First-principles data

(101)-oriented alpha-cristobalite SiO2 with 4.9 Q3 Si-OH surface sites per nm², band of the bend of OH bonded to Si (mixed with the Si-O stretch of OH bonded to Si; motion of the slab's own bonds; 3 modes per cell) at the reacting site after the step Ga-O-H* + HfCl4 → Ga-O-HfCl3* + HCl (earlier: GaMe3 binds at O-H and loses Me as CH4, then H2O replaces the grafted group's Me with OH, releasing CH4 (twice)), 1.6 nm² cell by r2SCAN+rVV10 (remark: such values missed their lab check in r2SCAN+rVV10; the product may have lower forms) -> mean harmonic wavenumber weighted by IR intensity 881 1/cm